With r2SCAN+rVV10, we obtain for MoCl5 adsorbed on a full inhibitor layer of CF3COOH (bound by CF3COOH → C2O2F3* + ½ H2; 5.6 per nm²) on bare TiN(100) slab (A = 1.78 nm² per cell) a shortest distance from the molecule's Cl to an inhibitor's F of 3.13 angstrom, a z(Mo, precursor) − z(top heavy atom, undisturbed layer) of 3.4 angstrom and a net charge of the adsorbed molecule by Bader charge analysis of -0.07 e.
Calculations on HfCl4 adsorbed on a full inhibitor layer of CF3COOH (bound by CF3COOH → C2O2F3* + ½ H2; 6.3 per nm²), less one molecule per cell, on Ru(0001) (clean surface) (A = 1.57 nm² per cell) with r2SCAN+rVV10 yield a shortest distance from the molecule's Cl to an inhibitor's F of 3.27 angstrom, a z(Hf, precursor) − z(top heavy atom, undisturbed layer) of 3.4 angstrom and a net charge of the adsorbed molecule by Bader charge analysis of 0.03 e.